Computed values

Q: What does r2SCAN+SOC give for the neutral magnesium vacancy (V_Mg) in PdZrMg (P31m) (periodic cell with 27 atoms)?
A: The density of states N(E) averaged over approximately EF ± 0.4 eV is 0.733 states/eV per atom.

Task: estimate the DFT (PBEsol) result for sulfur at the phosphorus position (S_P) in ordered SrPd2P0.5Sb1.5 (P-4m2) (1-in-4 replacement).
Answer: density of states N(E) averaged over approximately EF ± 0.4 eV 0.469 states/eV per atom

Q: What does DFT (r2SCAN) give for hexagonal VB2?
A: The density of states N(E) averaged over approximately EF ± 0.4 eV is 0.370 states/eV per atom.

Task: estimate the SCAN+rVV10 result for the neutral iron vacancy (V_Fe) (next to 4 Co and 10 Fe) in PtCo2Fe9 (P4/mmm) (periodic cell with 24 atoms).
Answer: density of states N(E) averaged over approximately EF ± 0.4 eV 0.559 states/eV per atom, degree of spin polarisation around EF -51.77 %, total magnetic moment per cell 56.04 μB and largest atomic spin magnetic moment 2.958 μB

Task: estimate the DFT (r2SCAN) result for lead at the magnesium position (Pb_Mg) in In2Pd4LaMg (R-3m) (1-in-4 replacement).
Answer: density of states N(E) averaged over approximately EF ± 0.4 eV 0.473 states/eV per atom

Task: estimate the hybrid DFT (HSE06) result for hafnium at the tantalum position (Hf_Ta) (site 1 of 3) in Ta2S3 (P6_322) (1-in-24 replacement).
Answer: density of states N(E) averaged over approximately EF ± 0.4 eV 0.376 states/eV per atom

Q: What does BLYP give for CuO (P4_2/mmc)?
A: The density of states N(E) averaged over approximately EF ± 0.4 eV is 0.558 states/eV per atom.

Task: estimate the MS1 result for a neutral Ca vacancy (site 2 of 4) in Ca7Sn2GeN2 (Cmmm) (24-atom cell).
Answer: density of states N(E) averaged over approximately EF ± 0.4 eV 0.335 states/eV per atom